First-principles data

According to optB88-vdW//rev-vdW-DF2, CH$_3$O adsorbed on Ir(111) already carrying 3.9 CO adsorbates per square nanometre (slab cell with a surface area of 1.03 nm²) (remark: the same calculation in rev-vdW-DF2 missed its lab check on clean surfaces) has a formation energy (against CH4(g), H2O(g) and H2(g)) of 1.18 eV and a change in adsorption energy from the clean surface (positive if weaker) of 0.11 eV.

According to RPBE//rev-vdW-DF2, NH$_2$NH adsorbed on Ru(0001) already carrying 2.9 PF$_3$ adsorbates per square nanometre (slab cell with a surface area of 1.02 nm²) (remark: the same calculation in rev-vdW-DF2 missed its lab check on clean surfaces) has a formation energy (against NH3(g) and H2(g)) of 1.01 eV and a change in adsorption energy from the clean surface (positive if weaker) of -0.08 eV.

According to optB88-vdW//rev-vdW-DF2, Rh(CH2CHCHCH2)Cp adsorbed on Rh(111) precovered with 7.6 CO per nm² (1.57 nm² cell) (remark: the same calculation in rev-vdW-DF2 missed its lab check on clean surfaces) has a formation energy (against Rh(CH2CHCHCH2)Cp(g)) of -2.47 eV and a change in adsorption energy from the clean surface (positive if weaker) of 0.34 eV.

According to DFT-HSE06, one H sitting in an O vacancy of amorphous Ga-Sn oxide having Ga:Sn = 1:1 (mean over sites, Fermi level at the conduction band minimum, against ½O$_2$ and ½H$_2$) (remark: a learned potential made the glass; not checked against measurements; some of its traps are shallow in r2SCAN, and may ionise in a larger cell; at some sites another trap is over 1 eV lower) has a formation energy (charge -1) of 4.34 eV.

According to rev-vdW-DF2, Hf(NH2)I3 adsorbed on Hf/N-terminated HfN(100) (remark: this method missed its lab check) has a formation energy (against Hf(s), HI(g), NH3(g) and H2(g)) of -9.13 eV.

At the RPBE//rev-vdW-DF2 level, H(ads) on NbSi$_2$(10$\bar{1}$2) (Si termination, F precoverage 7.8 nm⁻²) (slab cell with a surface area of 1.53 nm²) (remark: the same calculation in rev-vdW-DF2 missed its lab check on clean surfaces; the surface itself rearranges; the layer has a lower arrangement that the search missed) shows a formation energy (against H2(g)) of -0.10 eV and a change in adsorption energy from the clean surface (positive if weaker) of 0.21 eV.

At the RPBE//rev-vdW-DF2 level, CH$_3$CH$_2$O adsorbed on Mo(110) already carrying 1.7 C$_6$H$_6$ adsorbates per square nanometre (slab cell with a surface area of 1.75 nm²) (remark: the same calculation in rev-vdW-DF2 missed its lab check on clean surfaces) shows a formation energy (against CH4(g), H2O(g) and H2(g)) of 1.26 eV.

At the optB88-vdW//rev-vdW-DF2 level, Al(CH$_3$)$_2$Cl$_2$/RuAl(110) with mixed Al/Ru termination (remark: the same calculation in rev-vdW-DF2 missed its lab check; a bond is so stretched that an adsorbate may be little more than its pieces; some starts fell apart, so it may be short-lived) shows a formation energy (against Al(s), CH4(g), HCl(g) and H2(g)) of -3.05 eV.

According to DFT-HSE06, Zn_Si close to the interface of the a-SiO$_2$/a-InGaZnO$_4$ heterostructure, model no. 2 (1.9 Å into the amorphous SiO2 from interface 2, at a site bonded to 4 O, Fermi level at the VBM of amorphous InGaZnO4, against hcp Zn and Si) (remark: one site in one model; includes a wider rearrangement of the stack; not converged with the cell's size; a hybrid's energy for a metal is a doubtful reference; not checked against measurements) has a formation energy (charge -2) of 10.75 eV.

At the r2SCAN+rVV10//rev-vdW-DF2 level, CH$_2$CHCH$_2$ on the Si-terminated IrSi(011) surface (axes b < a < c) with a precoverage of 5.1 Cl per nm² (slab cell with a surface area of 1.57 nm²) (remark: the same calculation in rev-vdW-DF2 missed its lab check on clean surfaces) shows a formation energy (against CH4(g) and H2(g)) of 2.94 eV and a change in adsorption energy from the clean surface (positive if weaker) of 1.03 eV.

According to DFT-r2SCAN, C interstitial near the amorphous Al$_2$O$_3$/amorphous InGa$_3$Zn$_2$O$_8$ interface (0.8 Å into the amorphous InGa3Zn2O8 from interface 2, bonded to 1 Ga + 2 O at charge +2, bonded to 1 Ga + 1 In + 1 O at charge 0, Fermi level at the VBM of amorphous InGa3Zn2O8, against graphite) (remark: one site in one model; not checked against measurements) has a formation energy (charge +1) of 1.21 eV and a formation energy (charge 0) of 3.27 eV.

According to DFT-r2SCAN, O interstitial near the amorphous Al$_2$O$_3$/amorphous SiO$_2$ interface (5.6 Å into the amorphous SiO2 from interface 1, bonded to 1 O + 1 Si at charge +1, bonded to 2 Si at charge -2, Fermi level at the VBM of amorphous Al2O3, against O2 molecules) (remark: one site in one model; not checked against measurements) has a formation energy (charge -2) of 5.24 eV.

At the rev-vdW-DF2 level, CH$_2$CH* on Al/Cu-terminated θ-CuAl$_2$(101) (remark: this method missed its lab check) shows a formation energy (against CH4(g) and H2(g)) of 2.05 eV.

At the optB88-vdW//rev-vdW-DF2 level, OH on the Si-terminated (10$\bar{1}$2) surface of TaSi$_2$ precovered with 11.8 O/nm² (slab cell with a surface area of 1.53 nm²) (remark: the same calculation in rev-vdW-DF2 missed its lab check on clean surfaces; the surface itself rearranges; the layer rearranges into a lower form than its reference; the layer has a lower arrangement that the search missed) shows a formation energy (against H2O(g) and H2(g)) of -2.41 eV and a change in adsorption energy from the clean surface (positive if weaker) of -1.25 eV.

At the DFT-r2SCAN level, interstitial oxygen near the interfaces of SiO$_2$ on the polar basal faces of 4H-SiC (2.2 Å into the 4H-SiC from interface 2, the C face, (000-1), of 4H-SiC against SiO2, bonded to 3 Si at charge +2, bonded to 1 C + 2 Si at charge -2, Fermi level at the VBM of 4H-SiC, against O2 molecules) (remark: one site in one model; not checked against measurements) shows a formation energy (charge 0) of -0.36 eV.

According to HISS, O interstitial in the interfacial region of Al$_2$O$_3$ on As-terminated (001) In$_{0.5}$Ga$_{0.5}$As (5.2 Å into the amorphous Al2O3 from interface 2, the lower As-terminated (001) face of In0.5Ga0.5As against Al2O3, bonded to 3 Al at charge -2, Fermi level at the VBM of In0.5Ga0.5As, against O2 molecules) (remark: one site in one model; not checked against measurements) has a formation energy (charge -2) of -2.68 eV.